Cu1 Ga1 O6 Si2 (space group R3), (0001) in-plane biaxial strain of +2% by SevenNet-l3i5 (machine-learned potential) -> strain-induced change in total energy 10.38 meV per atom, average in-plane stress (tensile positive) 8.952 GPa
Ti3Al (space group P63/mmc), +1% biaxial strain in the (11-20) plane by N12 -> strain-induced change in total energy 1.794 meV per atom, average in-plane stress (tensile positive) 2.085 GPa
awaruite (Ni3Fe), (111) in-plane biaxial strain of +1.5% by MACE-MPA-0 (machine-learned potential) -> strain-induced change in total energy 6.345 meV per atom, average in-plane stress (tensile positive) 5.858 GPa
Ba6 O8 Sn1 (space group Fm-3m), (001) in-plane biaxial strain of +1.5% by PET-MAD-S 1.6 (machine-learned potential) -> strain-induced change in total energy 4.173 meV per atom, average in-plane stress (tensile positive) 2.079 GPa
Br2 I1 Sc1 (space group C2/m), (001) plane strained biaxially by +2.4%, remaining dimensions unchanged by PET-MAD-S 1.6+D3(BJ) (machine-learned potential) -> strain-induced change in total energy 5.685 meV per atom, average in-plane stress (tensile positive) 1.083 GPa
MnCoNi2 (space group Pmmm), +1.5% biaxial strain in the (001) plane, other dimensions held by MACE-MPA-0 (machine-learned potential) -> strain-induced change in total energy 6.857 meV per atom, average in-plane stress (tensile positive) 6.219 GPa
D022 TaPd3, uniaxially strained by +2.4% along [100] by EAM (force field) -> strain-induced change in total energy -2.851 meV per atom, applied uniaxial stress (σ > 0 for tension) -2.265 GPa
Ba2 O3 Zn1 (space group Immm), uniaxially strained by -1% along [100] by PBEsol+D3(BJ) -> strain-induced change in total energy 0.546 meV per atom, applied uniaxial stress (σ > 0 for tension) -1.052 GPa